Simulation summary

Formula & Case & Functional & Remark & Result \\
\hline
interstitial H in amorphous Sn-Zn oxide (Sn:Zn = 1:2) & 154-atom sample no. 1, Fermi level at the conduction band minimum, against ½H2 & HSE06 (relaxed in HSE06) & a learned potential made the glass; not checked against measurements; includes a lasting rearrangement of the glass & minimum formation energy across sites in the -1 charge state (O–H configuration with two electrons trapped nearby) -0.32 eV \\
H at an interstitial site in amorphous In-Sn-Zn oxide (In:Sn:Zn = 1:1:1 at. ratio) & 150-atom sample no. 1, Fermi level at the conduction band minimum, against ½H2 & HISS & a learned potential made the glass; not checked against measurements; includes a lasting rearrangement of the glass & minimum formation energy across sites in the -1 charge state (O–H configuration with two electrons trapped nearby) 0.07 eV \\
interstitial H in amorphous In2O3 (in cells of 150 atoms) & 150-atom sample no. 6, Fermi level at the conduction band minimum, against ½H2 & HSE06 & a learned potential made the glass; not checked against measurements; the trap may ionise in a larger cell & minimum formation energy across sites in the -1 charge state (O–H configuration with two electrons trapped nearby) 0.13 eV \\
hydrogen interstitial defect in a-In-Si-O, In/Si = 5/1 & 155-atom sample no. 3, Fermi level at the conduction band minimum, against ½H2 & DD-PBE0 & a learned potential made the glass; not checked against measurements & formation energy of the most favorable site in the +1 charge state -0.95 eV; lowest formation energy over sites at charge -1, considering only hydride configurations at -1 -0.14 eV \\
hydrogen interstitial defect in a-In-W-O, In/W = 5/1 & 165-atom sample no. 1, Fermi level at the conduction band minimum, against ½H2 & HSE06 & a learned potential made the glass; not checked against measurements; includes a lasting rearrangement of the glass & minimum formation energy across sites in the -1 charge state (O–H configuration with two electrons trapped nearby) -0.56 eV \\
hydrogen interstitial defect in a-In-Si-O, In/Si = 14/1 & 152-atom sample no. 4, Fermi level at the conduction band minimum, against ½H2 & HSE06 (relaxed in HSE06) & a learned potential made the glass; not checked against measurements; includes a lasting rearrangement of the glass & minimum formation energy across sites in the -1 charge state (O–H configuration with two electrons trapped nearby) 0.43 eV \\
H at an interstitial site in amorphous In-Ga-Zn oxide (In:Ga:Zn = 10:1:1 at. ratio) & 177-atom sample no. 7, Fermi level at the conduction band minimum, against ½H2 & HISS & a learned potential made the glass; not checked against measurements & formation energy of the most favorable site in the +1 charge state -1.53 eV \\
H at an interstitial site in amorphous In-Hf-Zn oxide (In:Hf:Zn = 3:1:2 at. ratio) & 145-atom sample no. 3, Fermi level at the conduction band minimum, against ½H2 & HISS & a learned potential made the glass; not checked against measurements; includes a lasting rearrangement of the glass & minimum formation energy across sites in the -1 charge state (O–H configuration with two electrons trapped nearby) -0.65 eV \\
interstitial H in amorphous In-Ga-Zn oxide (In:Ga:Zn = 3:1:1) & 168-atom sample no. 2, Fermi level at the conduction band minimum, against ½H2 & HISS & a learned potential made the glass; not checked against measurements & lowest formation energy over sites at charge -1, considering only hydride configurations at -1 0.25 eV \\
hydrogen interstitial defect in a-Ga-Zn-O, Ga/Zn = 1/5 & 150-atom sample no. 2, Fermi level at the conduction band minimum, against ½H2 & HISS & a learned potential made the glass; not checked against measurements & formation energy of the most favorable site in the +1 charge state -0.89 eV \\
H at an interstitial site in amorphous In-Ga-Mg oxide (In:Ga:Mg = 1:1:1 at. ratio) & 154-atom sample no. 6, Fermi level at the conduction band minimum, against ½H2 & HSE06 (relaxed in HSE06) & a learned potential made the glass; not checked against measurements & formation energy of the most favorable site in the +1 charge state -0.61 eV; lowest formation energy over sites at charge -1, considering only hydride configurations at -1 0.24 eV \\
O-vacancy defect in a-In-Ga-Zn-O of metal composition In:Ga:Zn = 2:1:1 (atomic) & 171-atom sample no. 2, Fermi level at the conduction band minimum, against ½O2 & HSE06 & a learned potential made the glass; not checked against measurements & formation energy of the most favorable site in the +2 charge state 1.64 eV \\
hydrogen interstitial defect in a-In-Sn-O, In/Sn = 9/1 & 153-atom sample no. 3, Fermi level at the conduction band minimum, against ½H2 & HSE06 (relaxed in HSE06) & a learned potential made the glass; not checked against measurements & formation energy of the most favorable site in the +1 charge state -1.45 eV; lowest formation energy over sites at charge -1, considering only hydride configurations at -1 1.19 eV \\
interstitial H in amorphous In-Al-Zn oxide (In:Al:Zn = 3:1:2) & mean over samples, Fermi level at the conduction band minimum, against ½H2 & DD-PBE0 & a learned potential made the glass; not checked against measurements & formation energy of the most favorable site in the +1 charge state -0.74 eV; lowest formation energy over sites at charge -1, considering only hydride configurations at -1 0.34 eV \\
H at an interstitial site in amorphous In-Si-Zn oxide (In:Si:Zn = 3:1:2 at. ratio) & 145-atom sample no. 4, Fermi level at the conduction band minimum, against ½H2 & DD-PBE0 & a learned potential made the glass; not checked against measurements & formation energy of the most favorable site in the +1 charge state -0.51 eV; lowest formation energy over sites at charge -1, considering only hydride configurations at -1 0.02 eV \\
H at an interstitial site in amorphous In-Ga-Zn oxide (In:Ga:Zn = 5:1:6 at. ratio) & 162-atom sample no. 2, Fermi level at the conduction band minimum, against ½H2 & HSE06 (relaxed in HSE06) & a learned potential made the glass; not checked against measurements; includes a lasting rearrangement of the glass & minimum formation energy across sites in the -1 charge state (O–H configuration with two electrons trapped nearby) -0.14 eV \\